Task: estimate the r2SCAN+rVV10 result for a Mo atom (bonded to 2 O and 2 Cl, and to 2 O of the surface) of intact adsorbed MoO2Cl2 on hydroxylated m-HfO2(-111) with 2.3 terminal OH, 2.3 bridging OH and 2.3 H2O per nm² (adsorbed at an areal density of 0.76/nm²) (remark: a bond of the surface opens).
Answer: minimum Mo–O bond length 1.68 Å, Mo-O bond length (max) 1.77 Å, minimum Mo–Cl bond length 2.30 Å, Mo-Cl bond length (max) 2.55 Å, minimum Mo–O bond distance to the substrate 2.01 Å and longest Mo–O(surf) bond length 2.25 Å

Q: What does r2SCAN+rVV10 give for a surface Mo atom (bonded to 2 O and 10 Mo, and to N of the adsorbate; 1.0 Å below the adsorbate-free surface's top heavy atom; one of 2 alike) beside reacted Zr(NEtMe)4 (split into C9H24N3Zr (on Mo and O) and C3H8N (on Mo)) on p(2×1)-O/Mo(110) (0.5 ML, threefold hollow) (adsorbed at an areal density of 0.55/nm²) (remark: other products may be lower)?
A: The minimum Mo–O bond length is 2.06 Å, the Mo-O bond length (max) is 2.15 Å, the shortest Mo–Mo bond length is 2.57 Å, the length of the longest molybdenum–molybdenum bond is 3.26 Å and the Mo–N(ads) bond length is 2.24 Å.